Calculated properties

r²SCAN gives triclinic Gd₃H₈Lu₄O₈Sc [P1] (remark: the magnetic order is undecided) a maximum local moment m_max of 6.84 Bohr magnetons, a μ_0M of 0.26 T and an E(lowest non-FM order) − E(FM) of -2 meV per magnetic atom.